Simulation summary

yttrium nickel oxide Y<sub>2</sub>Ni<sub>2</sub>O<sub>7</sub> in Fd-3m, cubic, substitutional N on the O site (next to 2 Ni), 1 in every 28 substituted by DFT (r2SCAN) => total spin moment per cell 1 μ_B, max. atomic spin moment m<sub>s</sub> 0.759 μ_B
rubidium iron gallium fluoride RbFeGaF<sub>6</sub> in P312, trigonal, neutral F monovacancy, 27 atoms per supercell by BLYP => total spin moment per cell 13 μ_B, max. atomic spin moment m<sub>s</sub> 3.814 μ_B
wurtzite indium monoarsenide, substitutional Pd on the In site, x_Pd = 5.56% by hybrid DFT (HSE06) (remark: doubtful) => total spin moment per cell 0.250 μ_B, max. atomic spin moment m<sub>s</sub> 0.059 μ_B
intermetallic IrRh in R-3m, rhombohedral, substitutional Co on the Ir site, 1 in every 16 substituted by DFT (PBEsol) (remark: doubtful) => total spin moment per cell 1.896 μ_B
ferroelectric orthorhombic hafnium(IV) oxide, substitutional Br on the O site (3-fold site), 1 in every 16 substituted by v2-sregTM => total spin moment per cell 1.003 μ_B, max. atomic spin moment m<sub>s</sub> 0.312 μ_B
manganese gallium germanide MnGaGe in P4/nmm, tetragonal, substitutional Sb on the Ge site, 1 in every 8 substituted by DFT-LDA (remark: doubtful) => total spin moment per cell 21.26 μ_B
galena (lead monosulfide), substitutional Ni on the Pb site, 1 in every 16 substituted by DFT (r2SCAN) => total spin moment per cell 2 μ_B, max. atomic spin moment m<sub>s</sub> 1.395 μ_B
gamma-dinickel orthosilicate, substitutional Te on the Ni site, 1 in every 8 substituted by DFT (r2SCAN) => total spin moment per cell 14 μ_B, max. atomic spin moment m<sub>s</sub> 1.685 μ_B